First-principles data

crystal & theory & remark & upper-terrace diffusion barrier (hopping) [eV] & energy barrier for hops parallel to the step, at its lower edge [eV] & barrier for adatom descent by rolling over the step edge, from the upper-edge site [eV] & ES barrier for descent by hopping, E$_{saddle}$(step) − E$_{saddle}$(terrace) [eV] & push-out barrier for step descent, from the upper edge [eV] & E$_{ES}$ (exchange), descent saddle relative to terrace saddle [eV] \\
\hline
Ir/Au(111) (single adatom, B step, triangular microfacet) & GGA-PBEsol & the same calculation in r2SCAN+rVV10 missed its lab check on barriers; the adatom is metastable, as it's lower once it enters or rearranges the surface; functionals disagree on its spin & 0.179 & 0.615 & 0.593 & 0.179 & 0.052 & -0.362 \\